First-principles data

We ran transition-state theory on r2SCAN+rVV10 on a single Mo adatom on Cu(100) with Au in a quarter of its top layer (remark: not checked against measurements; the adatom is metastable, as it's lower once it enters or rearranges the surface; the added element's arrangement is assumed; the prefactor is assumed, and may be tenfold off) and found that its adatom-surface atom exchange rate per path at 25 °C is 130 s⁻¹, its adatom-surface atom exchange rate per path at 100 °C is 17000 s⁻¹, its adatom-surface atom exchange rate per path at 250 °C is 4.5e+06 s⁻¹ and its adatom-surface atom exchange rate per path at 400 °C is 1e+08 s⁻¹.

We ran transition-state theory on r2SCAN+rVV10 on an individual Co atom on the (100) surface of Rh (remark: this method missed its lab check on barriers; the program warned about an electronic state; the prefactor is assumed, and may be tenfold off) and found that its adatom-surface atom exchange rate per path at 25 °C is 5.6e-10 s⁻¹, its adatom-surface atom exchange rate per path at 100 °C is 1.4e-05 s⁻¹, its adatom-surface atom exchange rate per path at 250 °C is 1.4 s⁻¹ and its adatom-surface atom exchange rate per path at 400 °C is 810 s⁻¹.

When an isolated Mo adatom on one pseudomorphic Mo layer grown on Ta(110) is calculated with transition-state theory on r2SCAN+rVV10 (remark: not checked against measurements; the added element's arrangement is assumed; the prefactor is assumed, and may be tenfold off), the adatom-surface atom exchange rate per path at 25 °C is 4.9e-11 s⁻¹, the adatom-surface atom exchange rate per path at 100 °C is 1.6e-06 s⁻¹, the adatom-surface atom exchange rate per path at 250 °C is 0.23 s⁻¹ and the adatom-surface atom exchange rate per path at 400 °C is 160 s⁻¹.

We ran transition-state theory on PBEsol with r2SCAN+rVV10's prefactor on an individual Au atom on the (111) surface of Al (remark: the same calculation in r2SCAN+rVV10 missed its lab check on barriers; the prefactor is assumed, and may be tenfold off) and found that its adatom-surface atom exchange rate per path at 25 °C is 740 s⁻¹, its adatom-surface atom exchange rate per path at 100 °C is 54000 s⁻¹, its adatom-surface atom exchange rate per path at 250 °C is 7.3e+06 s⁻¹ and its adatom-surface atom exchange rate per path at 400 °C is 1.1e+08 s⁻¹.

When an individual Mo atom on the (211) surface of W is calculated with transition-state theory on PBEsol (remark: the same calculation in r2SCAN+rVV10 missed its lab check on barriers; the prefactor is assumed, and may be tenfold off), the adatom-surface atom exchange rate per path at 25 °C is 8.4e-20 s⁻¹, the adatom-surface atom exchange rate per path at 100 °C is 1.8e-13 s⁻¹, the adatom-surface atom exchange rate per path at 250 °C is 3.1e-06 s⁻¹ and the adatom-surface atom exchange rate per path at 400 °C is 0.031 s⁻¹.

When a single Mo adatom on Mo(110) with Sb in a quarter of its top layer is calculated with transition-state theory on r2SCAN+rVV10 (remark: not checked against measurements; the added element's arrangement is assumed; the prefactor is assumed, and may be tenfold off), the adatom-surface atom exchange rate per path at 25 °C is 2.4e+06 s⁻¹, the adatom-surface atom exchange rate per path at 100 °C is 5.9e+07 s⁻¹, the adatom-surface atom exchange rate per path at 250 °C is 2.4e+09 s⁻¹ and the adatom-surface atom exchange rate per path at 400 °C is 2e+10 s⁻¹.

When a single Ru atom adsorbed on a pseudomorphic Cu bilayer on Ir(111) is calculated with transition-state theory on PBEsol with r2SCAN+rVV10's prefactor (remark: not checked against measurements; the adatom is metastable, as it's lower once it enters or rearranges the surface; it's partly embedded in the top layer; the added element's arrangement is assumed; the prefactor is assumed, and may be tenfold off), the adatom-surface atom exchange rate per path at 25 °C is 9.4e+10 s⁻¹ and the adatom-surface atom exchange rate per path at 100 °C is 2.1e+11 s⁻¹.

When an individual Mo atom on the (110) surface of Ag is calculated with transition-state theory on RPBE with r2SCAN+rVV10's prefactor (remark: the same calculation in r2SCAN+rVV10 missed its lab check on barriers; the adatom is metastable, as it's lower once it enters or rearranges the surface; the prefactor is assumed, and may be tenfold off; only a scale, as the barrier is under 3 kT), the adatom-surface atom exchange rate per path at 400 °C is 3.1e+11 s⁻¹.

We ran transition-state theory on r2SCAN+rVV10 on a single Mo adatom on Ru(0001) with Bi in a quarter of its top layer (remark: not checked against measurements; the adatom is metastable, as it's lower once it enters or rearranges the surface; the program warned about an electronic state; the slab's magnetism may be an artefact; the clean slab's structure differs between functionals; the added element's arrangement is assumed; the prefactor is assumed, and may be tenfold off) and found that its adatom-surface atom exchange rate per path at 25 °C is 0.024 s⁻¹, its adatom-surface atom exchange rate per path at 100 °C is 23 s⁻¹, its adatom-surface atom exchange rate per path at 250 °C is 66000 s⁻¹ and its adatom-surface atom exchange rate per path at 400 °C is 5.8e+06 s⁻¹.

We ran transition-state theory on PBEsol on an individual Mo atom on the (100) surface of Pd (remark: the same calculation in r2SCAN+rVV10 missed its lab check on barriers; the adatom is metastable, as it's lower once it enters or rearranges the surface; functionals disagree on its spin; the prefactor is assumed, and may be tenfold off) and found that its adatom-surface atom exchange rate per path at 25 °C is 1.1e+10 s⁻¹, its adatom-surface atom exchange rate per path at 100 °C is 3.9e+10 s⁻¹ and its adatom-surface atom exchange rate per path at 250 °C is 1.6e+11 s⁻¹.

We ran transition-state theory on r2SCAN+rVV10 with RPBE's prefactor on an isolated Mo adatom on Co(0001) whose top layer contains Cu at a fraction of 1/4 (remark: not checked against measurements; functionals disagree on its spin; the added element's arrangement is assumed; the prefactor is assumed, and may be tenfold off) and found that its adatom-surface atom exchange rate per path at 25 °C is 2.2e-11 s⁻¹, its adatom-surface atom exchange rate per path at 100 °C is 1.1e-06 s⁻¹, its adatom-surface atom exchange rate per path at 250 °C is 0.27 s⁻¹ and its adatom-surface atom exchange rate per path at 400 °C is 250 s⁻¹.

When one adsorbed gold atom on the (100) surface of Au is calculated with transition-state theory on PBEsol with r2SCAN+rVV10's prefactor (remark: the same calculation in r2SCAN+rVV10 missed its lab check on barriers; the prefactor is assumed, and may be tenfold off), the adatom-surface atom exchange rate per path at 25 °C is 2.8e+06 s⁻¹, the adatom-surface atom exchange rate per path at 100 °C is 4.3e+07 s⁻¹, the adatom-surface atom exchange rate per path at 250 °C is 9.8e+08 s⁻¹ and the adatom-surface atom exchange rate per path at 400 °C is 5.5e+09 s⁻¹.